PET-MAD-S 1.6 (machine-learned potential) gives H$_4$La$_4$S$_2$SeTe [No. 12] (ε$_{biax}$ = +1.6% in the (001) plane) an energy relative to the unstrained cell of 4.555 meV/atom and a mean in-plane stress, positive in tension of 2.195 GPa.